[r2SCAN] O vacancy with added 2 H near the interface of SiO2 on Si(001) (model 3), 0.4 Å into the a-SiO2 from interface 1 (remark: one site in one model; not checked against measurements): binding energy (positive if bound) relative to 2 separate atoms of interstitial H 5.4 Å into the amorphous SiO2 (Fermi level at the VBM of Si) = 2.21 eV, binding energy (positive if bound) relative to 2 separate atoms of interstitial H 5.4 Å into the amorphous SiO2 (Fermi level at mid-gap of Si) = 2.97 eV, binding energy (positive if bound) relative to 2 separate atoms of interstitial H 5.4 Å into the amorphous SiO2 (Fermi level at the CBM of Si) = 3.73 eV